First-principles data

HSEsol gives Ba<sub>12</sub>Zn<sub>12</sub>ZrTiS<sub>28</sub> in No. 87 a cell volume per atom of 23.6 Å³/atom.
DFT-r2SCAN predicts that Mo<sub>5</sub>Sb<sub>2</sub>P<sub>4</sub> in No. 187 has a cell volume per atom of 17.8 Å³/atom.
DFT-r2SCAN predicts that BaGd<sub>6</sub>Sc<sub>7</sub>O<sub>13</sub>F in No. 146 has a cell volume per atom of 18.1 Å³/atom.
DFT-r2SCAN predicts that Hf<sub>5</sub>Zr<sub>3</sub>N<sub>2</sub> in No. 72 has a cell volume per atom of 18.6 Å³/atom.